First-principles data

Na(i) diffusion in dinickel silicide (Pnma) (b is the shortest and c the longest lattice vector) was studied in DFT-r2SCAN, where its QTAIM charge of Na in the ground-state configuration equals 0.76 e, its local magnetic moment on Na in the most stable configuration equals 0 μ_B, its relaxation volume in the lowest-energy state equals 26.3 Å³, its shortest Na-Si distance in the lowest-energy state equals 2.55 Å and its shortest Na-Ni distance in the lowest-energy state equals 2.63 Å.
Mo-site Na in dimolybdenum carbide (Pbcn) was studied in DFT-r2SCAN, where its q_Bader(Na) equals 0.77 e, its atomic magnetic moment of sodium equals 0 μ_B, its relaxation volume equals 2.8 Å³ and its shortest Na-C interatomic distance equals 2.21 Å.
Within DFT-r2SCAN, Na on Ni's site in Ni2Al3 (P-3m1) is found to have a q_Bader(Na) of 0.68 e, an atomic magnetic moment of sodium of 0 μ_B, a relaxation volume of 14.1 Å³, a shortest Na-Al interatomic distance of 2.52 Å and a shortest Na-Ni interatomic distance of 2.80 Å.